Calculated properties

At the DFT-PBEsol level, rhombohedral NbBiSr2O6 [R3] shows a median optical transition energy of 6.122 eV.

At the DFT-PBEsol level, triclinic ScBi2YO6 [P1] shows a median optical transition energy of 6.086 eV and a mixing energy relative to Y3ScO6 and Bi3ScO6 in the R-3 structure of 9.112 meV per atom.

At the DFT-PBEsol level, rhombohedral ordered Cs0.5K0.5OsF6 [R-3m] (remark: doubtful: two programs disagree under PBEsol) shows a median optical transition energy of 9.695 eV.

According to evGW@r2SCAN, monoclinic Al2GaN3 [Cc] has a median optical transition energy of 10.62 eV.

According to TASK, trigonal ordered Cs0.5Na2.5As [P3m1] has a median optical transition energy of 4.770 eV.

At the HSE06+D3(BJ) level, monoclinic SnTiHfS6 [Cm] shows a median optical transition energy of 4.979 eV.

At the DFT-r2SCAN level, In2CrO6 [I-42m] shows a median optical transition energy of 5.391 eV.

At the r2SCAN+rVV10 level, orthorhombic ordered Rb0.5Cs0.5Au2P [F222] shows a median optical transition energy of 2.704 eV.

According to BEEF-vdW, orthorhombic ScTaO4 (scandium tantalate) [Pnc2] has a median optical transition energy of 7.176 eV.

At the M06-SX level, tetragonal Li3PSe4 (lithium tetraselenophosphate) [I-42m] shows a median optical transition energy of 7.808 eV.

According to DFT-r2SCAN, tetragonal PdBa3O4 [I4/mmm] has a median optical transition energy of 6.719 eV.

According to EV93, orthorhombic Ag2SrGeS4 [I222] has a median optical transition energy of 5.932 eV.